Calculated properties

TiIrO4 (Pmn21) was studied in HSE06 hybrid DFT, where its calculated bandgap energy equals 0.00 eV. Within HSE06 hybrid DFT, Fe4Pt3Pd (P-1) is found to have a calculated bandgap energy of 0.00 eV.